{"compound": "cubic Co4NiTa", "space_group": "F-43m", "method": "optB88-vdW", "energy of formation [eV/atom]": -0.11}
{"compound": "SrZn2AlSi", "space_group": "I4mm", "method": "WC", "remark": "doubtful: it includes the strain energy of another functional's geometry", "energy of formation [eV/atom]": -0.31}
{"compound": "trigonal Bi2CaBa2", "space_group": "P-3m1", "method": "DFT (PBEsol)", "shear modulus (Hill average) [GPa]": 9.22, "Young's modulus (Hill average) [GPa]": 24.83, "elastic constant C11 [GPa]": 40.12, "elastic constant C12 [GPa]": 25.34, "elastic constant C13 [GPa]": 16.69, "elastic constant C33 [GPa]": 44.31}
{"compound": "orthorhombic RhNiMo2", "space_group": "Pmm2", "system": "in the Mo2IrRh lattice", "method": "DFT (PBEsol)", "phonon-limited resistivity at 300 K [μΩ cm]": 19.6}